[r2SCAN+rVV10] ThCuKS₃ (Cmcm, No. 63): heat of formation = -1.7 eV per atom
[DD-r2SCANH] LiCaMgAlS4 (Pc): DD-r2SCANH minimum direct gap minus fundamental gap = 0.00 eV
[TASK] CdBe3Te4 (I-42m): calculated smallest vertical gap minus fundamental gap at the TASK level = 0.26 eV
[strained cells' levels (r2SCAN, without spin-orbit coupling)] SnPtZr (F4̄3m, No. 216), temperature: 900, bands: hse06, carriers: holes, doping: 19: hole deformation potential Ξ_h = 2.0 eV
[r2SCAN] Na5Cd12In12 (P-6m2): hyperbolic window width ΔE = 0.00 eV, CIELAB chroma C*_ab = 1, CIE L* = 89, CIELAB red–green component = -1, CIELAB b* = -1, smallest eigenvalue of the plasma frequency tensor = 4.98 eV
[r2SCAN+rVV10] Pb₄CaSe₅ (I4/mmm, No. 139): bulk elastic modulus = 54 GPa
[r2SCAN] Zn4CoS5 (I-4), (120) surface: valence band maximum below the vacuum level = 6.1 eV
[r2SCAN+rVV10] Sn2TeS (Pmc21): heat of formation = -0.4 eV per atom
[r2SCAN] (101̄7) LuScPdB₃C₃Bi surface (R3, No. 146): surface energy per unit area = 1.4 J m-2
[HSE06] Be₄ZnTe₄Se (R3m, No. 160): calculated E_g^dir = 2.78 eV, calculated fundamental gap including spin–orbit effects = 2.48 eV, density ρ = 5.09 g/cm3, decomposition energy ΔE_d (compound minus competing phases) = 30 meV/atom
[Boltzmann equation in r2SCAN+U] PdFeNaO₄ (P2/m, No. 10), temperature: 300 (remark: without scattering by spins): directionally averaged κ_L at 300 K (BTE, r2SCAN+U) = 11.45 W/(m K), r2SCAN+U phonon thermal conductivity at 300 K in the direction of poorest heat conduction = 2.65 W/(m K), lattice thermal conductivity anisotropy κ_max/κ_min at 300 K (r2SCAN+U) = 7.5
[r2SCAN] Ni₂ScSi (P6₃/mmc, No. 194): cell volume per atom = 14 Å³ per atom